| formula | space group | method | result |
|---|---|---|---|
| Ag2MgZr2F14 | C2/m | hybrid DFT (HSE06) | calculated band gap 3.0 eV |
| AgCa4Pt2 | R-3m, No. 166 | DFT (r2SCAN) | colour CIELAB (L*) 83; colour CIELAB (a*) -8; colour CIELAB (b*) 16; colour CIELAB (C*) 18 |
| IrRuSi2Sr2 | P-4m2, No. 115 | DFT (r2SCAN) | shear modulus 34.2 GPa; Young's modulus 79.3 GPa; Poisson ratio 0.16; density 5.87 g/cm³; hydrostatic bulk modulus 22.8 GPa; universal anisotropy index 4.7 |
| Ag3In2Sn2 | C2/m | DFT (r2SCAN) | states at Fermi level with spin-orbit coupling 0.32 per eV per atom |